Relaxed structures from a DFT study of SiH2(NEt2)2 adsorbed on bare wurtzite ZnO(10-10)

They can include metastable forms and reference structures, such as a clean host or a free molecule. Learned potentials proposed many of the starting structures, and made any amorphous part.

A slab (C8H22N2O88SiZn88), relaxed in r2SCAN+rVV10 with the first 88 atoms held:
209
Lattice="14.2002 0 0 -4.99 12.9838 0 0 0 33" pbc="T T F"
O 3.46 1.016 5
O 9.461 2.196 5
O 1.262 3.377 5
O 7.263 4.557 5
O -0.936 5.737 5
O 5.065 6.918 5
O 11.066 8.098 5
O 2.867 9.278 5
O 8.868 10.459 5
O 0.668 11.639 5
O 6.67 12.819 5
Zn 12.986 1.065 5.344
Zn 4.787 2.246 5.344
Zn 10.788 3.426 5.344
Zn 2.588 4.606 5.344
Zn 8.589 5.787 5.344
Zn 0.39 6.967 5.344
Zn 6.391 8.148 5.344
Zn -1.808 9.328 5.344
Zn 4.193 10.508 5.344
Zn -4.006 11.688 5.344
Zn 1.995 12.869 5.344
Zn 10.117 0.603 5.815
Zn 1.917 1.783 5.815
Zn 7.918 2.964 5.815
Zn -0.281 4.144 5.815
Zn 5.72 5.324 5.815
Zn -2.479 6.505 5.815
Zn 3.522 7.685 5.815
Zn 9.523 8.865 5.815
Zn 1.324 10.046 5.815
Zn 7.325 11.226 5.815
Zn -0.875 12.406 5.815
O 0.483 0.443 5.964
O 6.484 1.623 5.964
O 12.485 2.803 5.964
O 4.286 3.984 5.964
O 10.287 5.164 5.964
O 2.088 6.344 5.964
O 8.089 7.525 5.964
O -0.11 8.705 5.964
O 5.891 9.885 5.964
O -2.308 11.066 5.964
O 3.693 12.246 5.964
O 10.58 1.04 7.765
O 2.381 2.22 7.765
O 8.382 3.401 7.765
O 0.182 4.581 7.765
O 6.184 5.761 7.765
O -2.016 6.942 7.765
O 3.985 8.122 7.765
O 9.986 9.303 7.765
O 1.787 10.483 7.765
O 7.788 11.663 7.765
O -0.411 12.844 7.765
Zn 0.013 0.011 7.878
Zn 6.014 1.191 7.878
Zn 12.015 2.372 7.878
Zn 3.816 3.552 7.878
Zn 9.817 4.732 7.878
Zn 1.617 5.912 7.878
Zn 7.619 7.093 7.878
Zn -0.581 8.273 7.878
Zn 5.42 9.454 7.878
Zn -2.779 10.634 7.878
Zn 3.222 11.814 7.878
Zn 3.03 0.621 8.675
Zn 9.03 1.801 8.675
Zn 0.831 2.982 8.675
Zn 6.832 4.162 8.675
Zn -1.367 5.343 8.675
Zn 4.634 6.523 8.675
Zn 10.635 7.703 8.675
Zn 2.436 8.883 8.675
Zn 8.437 10.064 8.675
Zn 0.238 11.244 8.675
Zn 6.239 12.425 8.675
O 7.588 0.453 8.758
O -0.611 1.634 8.758
O 5.39 2.814 8.758
O 11.391 3.994 8.758
O 3.191 5.175 8.758
O 9.192 6.355 8.758
O 0.993 7.535 8.758
O 6.994 8.716 8.758
O -1.205 9.896 8.758
O 4.796 11.076 8.758
O -3.403 12.257 8.758
O -3.105 8.117 10.543
O 0.702 11.677 10.546
Zn 7.128 0.039 10.632
O 3.498 1.031 10.571
Zn 13.147 1.203 10.644
O 9.492 2.222 10.558
Zn 4.926 2.398 10.64
O 1.291 3.404 10.567
Zn 10.945 3.567 10.644
O 7.282 4.581 10.559
Zn 2.729 4.761 10.647
O -0.93 5.778 10.568
Zn 8.735 5.923 10.637
O 5.074 6.949 10.564
Zn 0.517 7.116 10.639
Zn 6.53 8.288 10.638
O 2.865 9.318 10.571
Zn -1.675 9.452 10.617
O 8.908 10.469 10.557
Zn 4.331 10.643 10.635
Zn -3.859 11.818 10.634
O 6.708 12.841 10.56
Zn 10.123 0.6 11.43
Zn 1.925 1.778 11.444
Zn 7.931 2.975 11.447
Zn -0.286 4.16 11.441
Zn 5.722 5.335 11.446
Zn 3.499 7.693 11.437
Zn 7.337 11.211 11.432
O 6.485 1.64 11.547
O 12.498 2.803 11.549
O 10.277 5.156 11.542
Zn 11.683 6.517 11.489
O 8.068 7.514 11.537
Zn 9.523 8.821 11.454
O 5.886 9.894 11.541
Zn 1.299 10.082 11.479
O -2.285 11.061 11.541
O 3.689 12.255 11.534
Zn -0.845 12.396 11.474
O 0.497 0.435 11.556
O 4.281 3.999 11.559
O 2.065 6.359 11.564
O -0.127 8.729 11.569
O 10.571 1.031 13.349
O 10.005 9.29 13.301
O 2.383 2.21 13.368
O 8.396 3.412 13.363
O 0.185 4.591 13.363
O 6.213 5.767 13.359
O -2.027 6.969 13.357
O 3.975 8.126 13.353
Zn -0.568 8.248 13.441
O 1.724 10.496 13.378
Zn -2.819 10.654 13.394
O 7.801 11.647 13.352
Zn 3.211 11.811 13.447
O -0.4 12.774 13.374
Zn 0.031 0 13.502
Zn 5.997 1.187 13.461
Zn 12.016 2.368 13.492
Zn 3.808 3.568 13.504
Zn 9.831 4.795 13.505
Zn 1.615 5.939 13.52
Zn 7.695 7.096 13.503
Zn 5.435 9.449 13.484
Zn 8.318 9.893 13.95
Zn 6.097 12.271 13.939
Zn 2.919 0.487 14.004
Zn 8.867 1.656 13.955
Zn 0.671 2.842 13.954
Zn 6.681 4.013 13.955
Zn -1.525 5.232 13.966
Zn 4.513 6.392 13.957
Zn 2.295 8.776 13.974
O 7.539 0.414 14.304
O 13.563 1.593 14.312
O 5.355 2.778 14.309
O 11.367 3.963 14.292
O 3.172 5.175 14.318
O 9.253 6.402 14.312
O 0.956 7.547 14.346
O 6.967 8.68 14.306
O 4.757 11.051 14.276
O -3.403 12.213 14.318
Zn 10.629 7.714 14.389
Zn 0.306 11.316 14.442
O -1.311 9.825 14.462
H 9.909 10.324 15.837
H 4.751 0.75 15.934
H 2.95 11.049 15.878
H 11.481 5.753 15.987
Si -1.522 9.759 16.139
N -3.122 8.612 16.165
H 8.965 8.838 16.157
H -1.206 6.688 16.278
H 1.263 9.173 16.284
H -1.805 12.902 16.282
N 0.153 10.942 16.361
C 9.851 9.419 16.458
C 4.147 0.246 16.696
C -2.157 6.356 16.709
H -2.289 10.871 16.737
H -0.794 8.738 16.929
C 1.256 10.097 16.876
C 2.64 10.723 16.872
C 11.201 7.531 17.177
H 3.374 9.989 17.215
C -0.091 12.056 17.299
H 10.197 7.161 17.412
H 3.928 0.99 17.464
H -1.925 5.696 17.548
H 2.714 11.588 17.532
H 0.863 12.426 17.682
H 1 9.775 17.896
C 9.645 9.857 17.906
H 8.772 10.51 17.953
H -2.58 7.934 18.108
H -0.65 11.67 18.165
H -3.7 10.412 18.29
H 9.456 9.01 18.564

A slab (C8H22N2O88SiZn88), relaxed in r2SCAN+rVV10 with the first 88 atoms held:
209
Lattice="14.2002 0 0 -4.99 12.9838 0 0 0 33" pbc="T T F"
O 3.46 1.016 5
O 9.461 2.196 5
O 1.262 3.377 5
O 7.263 4.557 5
O -0.936 5.737 5
O 5.065 6.918 5
O 11.066 8.098 5
O 2.867 9.278 5
O 8.868 10.459 5
O 0.668 11.639 5
O 6.67 12.819 5
Zn 12.986 1.065 5.344
Zn 4.787 2.246 5.344
Zn 10.788 3.426 5.344
Zn 2.588 4.606 5.344
Zn 8.589 5.787 5.344
Zn 0.39 6.967 5.344
Zn 6.391 8.148 5.344
Zn -1.808 9.328 5.344
Zn 4.193 10.508 5.344
Zn -4.006 11.688 5.344
Zn 1.995 12.869 5.344
Zn 10.117 0.603 5.815
Zn 1.917 1.783 5.815
Zn 7.918 2.964 5.815
Zn -0.281 4.144 5.815
Zn 5.72 5.324 5.815
Zn -2.479 6.505 5.815
Zn 3.522 7.685 5.815
Zn 9.523 8.865 5.815
Zn 1.324 10.046 5.815
Zn 7.325 11.226 5.815
Zn -0.875 12.406 5.815
O 0.483 0.443 5.964
O 6.484 1.623 5.964
O 12.485 2.803 5.964
O 4.286 3.984 5.964
O 10.287 5.164 5.964
O 2.088 6.344 5.964
O 8.089 7.525 5.964
O -0.11 8.705 5.964
O 5.891 9.885 5.964
O -2.308 11.066 5.964
O 3.693 12.246 5.964
O 10.58 1.04 7.765
O 2.381 2.22 7.765
O 8.382 3.401 7.765
O 0.182 4.581 7.765
O 6.184 5.761 7.765
O -2.016 6.942 7.765
O 3.985 8.122 7.765
O 9.986 9.303 7.765
O 1.787 10.483 7.765
O 7.788 11.663 7.765
O -0.411 12.844 7.765
Zn 0.013 0.011 7.878
Zn 6.014 1.191 7.878
Zn 12.015 2.372 7.878
Zn 3.816 3.552 7.878
Zn 9.817 4.732 7.878
Zn 1.617 5.912 7.878
Zn 7.619 7.093 7.878
Zn -0.581 8.273 7.878
Zn 5.42 9.454 7.878
Zn -2.779 10.634 7.878
Zn 3.222 11.814 7.878
Zn 3.03 0.621 8.675
Zn 9.03 1.801 8.675
Zn 0.831 2.982 8.675
Zn 6.832 4.162 8.675
Zn -1.367 5.343 8.675
Zn 4.634 6.523 8.675
Zn 10.635 7.703 8.675
Zn 2.436 8.883 8.675
Zn 8.437 10.064 8.675
Zn 0.238 11.244 8.675
Zn 6.239 12.425 8.675
O 7.588 0.453 8.758
O -0.611 1.634 8.758
O 5.39 2.814 8.758
O 11.391 3.994 8.758
O 3.191 5.175 8.758
O 9.192 6.355 8.758
O 0.993 7.535 8.758
O 6.994 8.716 8.758
O -1.205 9.896 8.758
O 4.796 11.076 8.758
O -3.403 12.257 8.758
O -3.112 8.121 10.542
O 0.705 11.676 10.55
Zn 7.133 0.041 10.634
O 3.492 1.035 10.571
Zn 13.149 1.199 10.643
O 9.498 2.208 10.559
Zn 4.919 2.406 10.637
O 1.279 3.418 10.563
Zn 10.951 3.553 10.637
O 7.281 4.586 10.557
Zn 2.718 4.773 10.647
O -0.928 5.78 10.558
Zn 8.734 5.932 10.64
O 5.074 6.957 10.559
Zn 0.505 7.126 10.647
Zn 6.53 8.299 10.637
O 2.868 9.318 10.569
Zn -1.678 9.445 10.619
O 8.921 10.449 10.572
Zn 4.337 10.64 10.632
Zn -3.857 11.808 10.635
O 6.722 12.826 10.564
Zn 10.14 0.592 11.431
Zn 1.911 1.792 11.426
Zn 7.936 2.978 11.432
Zn -0.297 4.17 11.449
Zn 5.718 5.34 11.438
Zn 3.5 7.691 11.435
Zn 7.355 11.2 11.448
O 6.485 1.649 11.529
O 10.273 5.136 11.52
Zn 11.671 6.508 11.475
O 8.065 7.527 11.528
Zn 9.543 8.811 11.514
Zn 1.298 10.07 11.466
O 3.698 12.255 11.528
Zn -0.853 12.393 11.456
O 0.502 0.431 11.553
O 12.501 2.795 11.556
O 4.274 4.008 11.551
O 2.056 6.37 11.57
O -0.136 8.738 11.598
O 5.886 9.902 11.556
O -2.284 11.053 11.558
O 2.375 2.256 13.342
O 6.191 5.773 13.349
O -2.04 6.947 13.316
O 3.983 8.136 13.347
O 10.588 1.007 13.356
Zn 6.01 1.239 13.446
O 8.39 3.389 13.353
O 0.163 4.599 13.371
O 10.031 9.234 13.384
O 1.772 10.492 13.365
Zn -2.841 10.632 13.408
O 7.828 11.62 13.375
Zn 3.256 11.812 13.437
O -0.38 12.818 13.352
Zn 12.025 2.36 13.502
Zn 3.808 3.603 13.5
Zn 9.838 4.763 13.48
Zn 1.584 5.952 13.528
Zn 7.665 7.11 13.484
Zn -0.627 8.235 13.473
Zn 5.435 9.463 13.499
Zn -4.951 12.98 13.5
Zn 2.928 0.533 13.914
Zn 8.886 1.646 13.943
Zn 0.659 2.856 13.957
Zn 6.698 4.036 13.957
Zn -1.563 5.237 13.974
Zn 4.5 6.398 13.961
Zn 2.295 8.754 13.957
Zn 8.342 9.855 13.987
Zn 6.129 12.253 13.965
O 9.21 6.363 14.228
O 7.536 0.414 14.269
O 13.574 1.583 14.32
O 5.354 2.809 14.31
O 11.361 3.946 14.307
O 3.148 5.195 14.323
O 0.933 7.574 14.347
O 6.957 8.683 14.325
O 4.765 11.059 14.324
Zn 0.362 11.342 14.332
O -3.354 12.25 14.277
O -1.278 9.93 14.511
Zn 10.608 7.583 14.57
H -3.921 10.515 15.689
H -2.813 7.973 15.849
H 2.738 12.034 16.081
Si -1.157 9.884 16.161
H -1.316 12.725 16.231
H 5.336 0.323 16.378
N 0.112 11.208 16.353
H -0.419 8.697 16.627
H 1.625 9.802 16.661
C -3.871 10.491 16.779
C -0.365 12.565 16.757
H -3.812 12.643 16.898
H 8.765 11.962 16.99
H 9.686 9.663 17.106
C 1.316 10.753 17.108
C 2.474 11.729 17.095
N -2.492 10.222 17.161
C -4.397 11.818 17.304
H 3.347 11.256 17.547
H 2.252 12.636 17.66
H 1.03 10.519 18.141
H -2.273 7.625 18.226
C -0.597 12.783 18.242
H 4.083 0.834 18.398
H -4.375 11.866 18.395
C -2.32 9.766 18.549
H 10.324 8.244 18.597
H -1.383 12.134 18.621
C -2.816 8.353 18.828
H -1.256 9.825 18.804
H 0.309 12.622 18.827
H -2.819 10.478 19.217
H -2.676 8.113 19.884

The free adsorbate (C8H22N2Si), relaxed in r2SCAN+rVV10:
33
C8H22N2Si
Si -0.03 -0.047 1.541
H -0.822 1.006 2.242
H 0.449 -1.057 2.526
C 0.475 3.083 -0.037
C 1.362 2.292 0.919
N 1.226 0.845 0.797
C 2.284 0.149 0.08
C 2.334 0.44 -1.416
H 0.678 2.822 -1.076
H -0.578 2.87 0.163
H 0.628 4.158 0.087
H 2.414 2.551 0.753
H 1.133 2.6 1.944
H 3.257 0.392 0.53
H 2.138 -0.926 0.225
H 2.535 1.495 -1.607
H 1.385 0.181 -1.889
H 3.128 -0.14 -1.891
C -2.994 0.081 -0.484
C -1.549 -0.339 -0.734
N -0.918 -0.982 0.412
C -1.256 -2.384 0.611
C -0.488 -3.323 -0.314
H -3.047 0.797 0.337
H -3.619 -0.775 -0.224
H -3.422 0.547 -1.375
H -1.5 -1.007 -1.602
H -0.956 0.543 -0.998
H -1.042 -2.651 1.649
H -2.335 -2.534 0.477
H -0.66 -3.079 -1.364
H 0.584 -3.25 -0.123
H -0.796 -4.359 -0.159
